{"compound": "the first transition state in the aqueous cleavage of the Si-N bond of Si(OH)3-N(CH3)2 (a cluster model of SiCN) by OH⁻", "system": "3 further explicit waters, etchant at 1 mol/L, associative path; at this point: Si-O forms and 2 H transfers", "method": "ωB97M-V/SMD//B3LYP-D4", "WBI of the Si–N bond to the leaving group": 0.41, "IAO-derived charge of the silicon center [e]": 1.80, "charge of the departing N atom in the intrinsic atomic orbital basis [e]": -0.47, "Wiberg bond index of the forming Si–O bond": 0.31}
{"compound": "transition state in the aqueous cleavage of the Si-N bond of Si(OH)-NH at a corner of the cage Si4(NH)6, whose other corners bear H (a cluster model of silicon nitride) by HF with H3O⁺", "system": "3 further explicit waters, etchant at 1 mol/L, its parts already together, direct path with no adduct; at this point: Si-F forms and Si-N breaks", "method": "ωB97M-V/SMD//B3LYP-D4", "WBI of the Si–N bond to the leaving group": 0.53, "IAO-derived charge of the silicon center [e]": 1.80, "charge of the departing N atom in the intrinsic atomic orbital basis [e]": -0.95, "Wiberg bond index of the forming Si–F bond": 0.12}
{"compound": "first intermediate in the aqueous cleavage of the Si-N bond of Si(OSiH3)(NH2)2-NHSiH3 (a cluster model of silicon oxynitride) by OH⁻", "system": "3 further explicit waters, etchant at 1 mol/L, associative path; at this point: adduct", "method": "ωB97M-V/SMD//B3LYP-D4", "WBI of the Si–N bond to the leaving group": 0.73, "IAO-derived charge of the silicon center [e]": 1.73, "charge of the departing N atom in the intrinsic atomic orbital basis [e]": -1.17}
{"compound": "first transition state in the aqueous cleavage of the Si-N bond of Si(OH)2-NH in the ring Si(OH)2NH(SiH2NH)2 (a cluster model of silicon nitride) by water (helped by H3PO4)", "system": "3 further explicit waters, etchant at 1 mol/L, associative path; at this point: Si-O forms", "method": "ωB97M-V/SMD//B3LYP-D4", "WBI of the Si–N bond to the leaving group": 0.78, "IAO-derived charge of the silicon center [e]": 1.85, "charge of the departing N atom in the intrinsic atomic orbital basis [e]": -1.21, "Wiberg bond index of the forming Si–O bond": 0.10}
{"compound": "second transition state in the aqueous cleavage of the Si-N bond of Si(NH2)2(OH)-NH2 (a cluster model of silicon nitride) by F⁻", "system": "3 further explicit waters, etchant at 1 mol/L, associative path; at this point: H transfer", "method": "ωB97M-V/SMD//B3LYP-D4", "WBI of the Si–N bond to the leaving group": 0.54, "IAO-derived charge of the silicon center [e]": 1.79, "charge of the departing N atom in the intrinsic atomic orbital basis [e]": -0.91}
{"compound": "intermediate in the aqueous cleavage of the Si-N bond of Si(OPO(OH)2)(OH)2-NHSiH3 (a cluster model of nitride in phosphoric acid) by H3PO4", "system": "3 further explicit waters, etchant at 1 mol/L, associative path; at this point: adduct", "method": "ωB97M-V/SMD//B3LYP-D4", "WBI of the Si–N bond to the leaving group": 0.44, "IAO-derived charge of the silicon center [e]": 1.86, "charge of the departing N atom in the intrinsic atomic orbital basis [e]": -0.94}
{"compound": "third transition state in the aqueous cleavage of the Si-N bond of Si(CH3)(NH2)2-NHSiH3 (a cluster model of SiCN) by F⁻", "system": "3 further explicit waters, etchant at 1 mol/L, associative path; at this point: Si-N breaks", "method": "ωB97M-V/SMD//B3LYP-D4", "WBI of the Si–N bond to the leaving group": 0.18, "IAO-derived charge of the silicon center [e]": 1.75, "charge of the departing N atom in the intrinsic atomic orbital basis [e]": -1.00}
{"compound": "second transition state in the aqueous cleavage of the Si-N bond of Si(OH)3-NHSi(OH)3 (a cluster model of silicon nitride) by acid hydrolysis with H3O⁺", "system": "3 further explicit waters, etchant at 1 mol/L, associative path; at this point: Si-N breaks and H transfer", "method": "ωB97M-V/SMD//B3LYP-D4", "WBI of the Si–N bond to the leaving group": 0.37, "IAO-derived charge of the silicon center [e]": 1.87, "charge of the departing N atom in the intrinsic atomic orbital basis [e]": -0.97}
{"compound": "third transition state for Si–N bond breaking in aqueous silicon nitride etching by H2O with the aid of H2SO4 (cluster model Si(NH2)2F-NHSiH3)", "system": "3 further explicit waters, etchant at 1 mol/L, its parts already together, associative path; at this point: Si-O forms", "method": "ωB97M-V/SMD//B3LYP-D4", "WBI of the Si–N bond to the leaving group": 0.80, "IAO-derived charge of the silicon center [e]": 1.84, "charge of the departing N atom in the intrinsic atomic orbital basis [e]": -1.20, "Wiberg bond index of the forming Si–O bond": 0.06}
{"compound": "the first transition state in the aqueous cleavage of the Si-N bond of Si(NH2)2(OH)-NH2 (a cluster model of silicon nitride) by water", "system": "3 further explicit waters, in pure water, associative path; at this point: Si-O forms and 2 H transfers", "method": "ωB97M-V/SMD//B3LYP-D4", "WBI of the Si–N bond to the leaving group": 0.44, "IAO-derived charge of the silicon center [e]": 1.75, "charge of the departing N atom in the intrinsic atomic orbital basis [e]": -0.76, "Wiberg bond index of the forming Si–O bond": 0.36}
{"compound": "third transition state in the aqueous cleavage of the Si-N bond of Si(OPO(OH)2)(OH)2-NHSiH3 (a cluster model of nitride in phosphoric acid) by HF2⁻", "system": "3 further explicit waters, etchant at 1 mol/L, associative path; at this point: Si-N breaks", "method": "ωB97M-V/SMD//B3LYP-D4", "WBI of the Si–N bond to the leaving group": 0.16, "IAO-derived charge of the silicon center [e]": 1.96, "charge of the departing N atom in the intrinsic atomic orbital basis [e]": -1.00}
{"compound": "the third transition state in the aqueous cleavage of the Si-N bond of Si(NH2)3-NHSi(CH3)3 (a cluster model of SiCN) by HF", "system": "3 further explicit waters, etchant at 1 mol/L, associative path; at this point: H transfer", "method": "ωB97M-V/SMD//B3LYP-D4", "WBI of the Si–N bond to the leaving group": 0.51, "IAO-derived charge of the silicon center [e]": 1.76, "charge of the departing N atom in the intrinsic atomic orbital basis [e]": -0.94}